Calculated properties

AlH(CH3) adsorbed on Al-terminated γ-TiAl(110) precovered with 3.7 CH3CH(CH3)O per nm², 1.37 nm² cell | RPBE//rev-vdW-DF2 (remark: the same calculation in rev-vdW-DF2 missed its lab check on clean surfaces; the layer rearranges into a higher form than its reference, and a lower one may exist; the search may have missed a lower arrangement of the layer) | formation energy from bulk Al and gaseous CH4 0.01 eV | E_ads − E_ads(clean surface), positive if weaker -0.01 eV
H interstitial near the amorphous HfO2/amorphous SiO2 interface, 4.0 Å into the amorphous HfO2 from interface 1, bonded to 1 O at charge +2, bonded to 3 Hf at charge -1, Fermi level at the VBM of amorphous HfO2, against H2 molecules | r2SCAN meta-GGA (remark: one site in one model; not checked against measurements) | defect formation energy in charge state +1 -2.32 eV
SiH3 on Cl/Ru(0001) at an Cl precoverage of 5.9 atoms/nm², 1.02 nm² cell | optB88-vdW//rev-vdW-DF2 (remark: the same calculation in rev-vdW-DF2 missed its lab check on clean surfaces) | formation energy with SiH4(g) and H2(g) as reference states -1.61 eV | E_ads − E_ads(clean surface), positive if weaker 0.76 eV
C2 on Al-terminated D0₂₃-ZrAl3(110) | RPBE//rev-vdW-DF2 (remark: the same calculation in rev-vdW-DF2 missed its lab check) | formation energy with CH4(g) and H2(g) as reference states 4.25 eV